When BaPbTi2O6 [I4mm] is calculated with r2SCAN, the calculated least direct gap is 2.51 eV.
When Mo4O9 [No. 156] is calculated with HSE06, the calculated least direct gap is 2.17 eV.
We ran r2SCANh on HgZr2O4F2 [No. 44] and found that its calculated least direct gap is 4.96 eV, its density is 7.14 g/cm³ and its energy above competing phases is 39 meV/atom.
When Rb4CuO4 [C2/m] is calculated with r2SCAN, the calculated least direct gap is 0.53 eV.
We ran r2SCANh on Li4Cu2Se3 [No. 119] and found that its calculated least direct gap is 2.30 eV, its density is 4.32 g/cm³ and its energy above competing phases is 14 meV/atom.
We ran HSEsol on CsLuHf2O6 [No. 164] and found that its calculated least direct gap is 4.31 eV, its calculated band gap with spin-orbit coupling is 4.12 eV, its density is 9.41 g/cm³ and its energy above competing phases is 121 meV/atom.
When Lu2Cu2Se3S [P21] is calculated with r2SCAN, the calculated least direct gap is 1.34 eV.
When CsMnVO4 [No. 166] is calculated with r2SCAN+U, the calculated least direct gap is 3.25 eV.
We ran HSEsol on Li6TeS2 [No. 139] and found that its calculated least direct gap is 3.33 eV and its density is 2.50 g/cm³.
We ran HSE06 on LiBeSb [No. 216] and found that its calculated least direct gap is 2.63 eV.
When UVF6 [No. 225] is calculated with r2SCANh, the calculated least direct gap is 1.47 eV and the density is 4.38 g/cm³.
When La3BN4 [No. 36] is calculated with r2SCANh, the calculated least direct gap is 1.71 eV, the density is 6.51 g/cm³ and the energy above competing phases is 9 meV/atom.